rock-salt stannous selenide, niobium incorporated on the tin sublattice, 25% Nb substitution | SCAN+rVV10 | net spin moment of the cell 2.969 μB | largest spin moment on one atom 2.114 μB
Ni11AsSi4 (space group P4/mmm), middle pair | r2SCAN | density of states within about 0.4 eV of the Fermi level 0.652 states/eV per atom | interaction energy of the pair (negative for attraction) 0.315 eV
TaHfSe2Te2 (space group No. 2), neutral tellurium-site vacancy (next to 1 Hf and 2 Ta), supercell size: 24 atoms | r2SCAN | density of states within about 0.4 eV of the Fermi level 0.387 states/eV per atom
cesium copper gold chloride Cs2CuAuCl6 (space group No. 139) | HSE06 | onset of strong absorption (10 per μm) 1.510 eV | refractive index at 589 nm 1.299 | refractive index at 193 nm 1.611 | extinction coefficient at 193 nm 0.279
TlYSSe (11-20) (space group No. 186), thickness t = 8.0 Å | PBEsol | theoretical band gap 1.86 eV
lutetium rhodium germanide Lu4Rh7Ge6 (space group No. 229) | r2SCAN+SOC | density of states within about 0.4 eV of the Fermi level 0.383 states/eV per atom
stishovite (silicon(IV) oxide) (space group No. 136), (110) surface plane, thickness t = 8.9 Å | LDA | electron affinity 4.34 eV; vs measured: SiO2 (phase not stated): electron affinity = 0.9 eV
UPt3 intermetallic (space group No. 194), (0001) surface plane, thickness t = 5.0 Å | rVV10 | density of states within about 0.2 eV of the Fermi level 1.420 states/eV per atom | spin polarisation near the Fermi level 73.22 % | largest spin moment on one atom 1.711 μB
strontium indium oxide Sr3InO (space group No. 51), neutral indium-site vacancy, supercell size: 30 atoms | r2SCAN | mean outward shift of the defect site's first shell of neighbours 0.069 Å | largest shift of a host atom 0.129 Å
Nb5Rh intermetallic (space group No. 10) | r2SCAN | elastic Debye temperature 333.8 K
Co3Pt5 intermetallic (space group No. 123) | HSE12s | density of states within about 0.4 eV of the Fermi level 0.316 states/eV per atom | spin polarisation near the Fermi level -10.64 % | largest spin moment on one atom 2.631 μB
AgSb2Te4 (space group No. 166), nanosheet, number of layers: 1 | optB88-vdW | density of states within about 0.2 eV of the Fermi level 0.540 states/eV per atom
TaV3Cu2 intermetallic (space group No. 38) | PET-OMAD-S (machine-learned potential) | bulk modulus 170 GPa
4H-metallic silver, lutetium substitutional (site 2 of 2), 1 of 36 replaced | TM (remark: doubtful: it includes the strain energy of another functional's geometry) | substitution energy -0.66 eV
Al3Ga5N4P4 (space group No. 160), carbon incorporated on the nitrogen sublattice (site 2 of 4), 1 of 12 replaced | SCAN+rVV10 (remark: doubtful: it includes the strain energy of another functional's geometry) | substitution energy 2.55 eV
Cs3Cl2Br (10-10) (space group No. 164), thickness t = 12.8 Å | LDA | ionization energy 5.30 eV
Hf2S3Se (space group No. 156), neutral hydrogen interstitial defect, supercell size: 24 atoms | SG4 (remark: doubtful) | theoretical widest gap near the Fermi level 0.283 eV
Ta5Sn intermetallic, film with its surfaces parallel to the (010) planes, parent-cubic {110} orientation, thickness of about 14 Å, with replacement of the outermost tantalum by tungsten | optB88-vdW | work function 4.76 eV
δ3-molybdenum mononitride, rhenium incorporated on the molybdenum sublattice (site 1 of 2), 1 of 16 replaced | HSE06 | substitution energy 1.32 eV
PVS4 (space group No. 2), neutral vanadium-site vacancy, supercell size: 36 atoms | r2SCAN+D3(BJ) (remark: doubtful: the cells may be in different spin or electronic states, so their differences needn't come from the stated change) | spin polarisation near the Fermi level 15.93 % | net spin moment of the cell 2.881 μB | largest spin moment on one atom 0.984 μB
ScPdGa (space group P-6m2), (11-20) surface, 8.7 Å film | HSEsol | theoretical band gap 0.00 eV
Ag6GaAl (space group P4/mmm) | HSE06 | density of states within about 0.4 eV of the Fermi level 0.251 states/eV per atom
scandium aluminum oxide Sc3AlO (space group No. 221) | vdW-DF2 | density of states within about 0.4 eV of the Fermi level 0.679 states/eV per atom
Pd2CuSn intermetallic (space group No. 123), lead incorporated on the tin sublattice, 1 of 8 replaced | r2SCAN | substitution energy 0.83 eV